triclinic C₈H₆BrN₃O (P-1) was studied in r2SCAN+rVV10, where its electrons per atom (filled shells, C 2p) equals 2.7, its band centre from the valence band top (filled shells, C 2p) equals -4.82 eV, its electrons per atom (filled shells, H 1s) equals 0.7, its band centre from the valence band top (filled shells, H 1s) equals -5.48 eV, its electrons per atom (filled shells, O 2p) equals 4.6 and its band centre from the valence band top (filled shells, O 2p) equals -3.24 eV. tetragonal Lu1 Pb2 (I4/mmm) was studied in r2SCAN, where its unscreened plasma energy of free electrons equals 7.02 eV, its least unscreened plasma energy over polarisations equals 6.36 eV, its lowest plasmon equals 13.33 eV, its plasmonic quality −ε1/ε2 at 633 nm equals 0.79, its sunlight absorbed by an opaque piece equals 27 % and its daylight through a 10 nm film equals 21 %. Within r2SCAN, Cu3PSe4 (I-42m) is found to have a bulk modulus of 72 GPa. rhombohedral Na3 Pu3 Se8 Sn1 (R-3m) was studied in r2SCAN+rVV10, where its plasma frequency equals 1.04 eV, its rms Fermi velocity equals 1.39 ×10⁵ m/s, its resistivity times mean free path equals 153 ×10⁻¹⁶ Ω m², its lowest plasma frequency equals 0.39 eV, its highest plasma frequency equals 1.24 eV and its resistivity times mean free path along best axis equals 110 ×10⁻¹⁶ Ω m². Within r2SCAN, cubic Ca1 Cu1 Ge1 La1 (F-43m) is found to have a colour CIELAB (L*) of 77, a colour CIELAB (a*) of -4, a colour CIELAB (b*) of -9 and a colour CIELAB (C*) of 10. Within r2SCAN, Ca3Mg2In (Cmmm) is found to have a mean Bader basin volume (Ca) of 17.2 Å³, a mean Bader basin volume (Mg) of 39.2 Å³ and a mean Bader basin volume (In) of 50.0 Å³. Within r2SCAN, orthorhombic Mn3 Pt4 Zn1 (Pmmm) is found to have a formation energy of -0.7 eV/atom. Within HSE06, monoclinic Au1 H3 K2 (C2/c) is found to have a calculated least direct gap of 1.84 eV, a calculated band gap with spin-orbit coupling of 1.78 eV and a calculated least direct gap with spin-orbit coupling of 1.80 eV. Within r2SCAN, cubic Al1 As1 V6 (Pm-3) is found to have an elastic constant (C11) of 290 GPa, an elastic constant (C12) of 134 GPa and an elastic constant (C44) of 56.2 GPa. Within r2SCAN+U, orthorhombic Cr1 K3 O4 (Fmm2) is found to have a mean Bader charge (K) of 0.85 e, a mean Bader charge (Cr) of 2.06 e and a mean Bader charge (O) of -1.15 e. Hf6CoBi2 (P-62m) was studied in r2SCAN, where its plasma frequency equals 3.28 eV, its rms Fermi velocity equals 3.99 ×10⁵ m/s, its resistivity times mean free path equals 18.3 ×10⁻¹⁶ Ω m², its lowest plasma frequency equals 1.71 eV, its highest plasma frequency equals 5.15 eV and its resistivity times mean free path along best axis equals 7.52 ×10⁻¹⁶ Ω m². Within r2SCAN+U, MnIn2GaO6 (P1) is found to have a mean spins with what they induce (Mn) of 4 μB.